At the PBEsol+SOC level, Mg3Pt6Co2Ni (C2/m) shows a density of states within about 0.4 eV of the Fermi level of 0.919 states/eV per atom, a largest spin moment on one atom of 1.806 μB and a largest orbital moment on one atom, in size of 0.132 μB.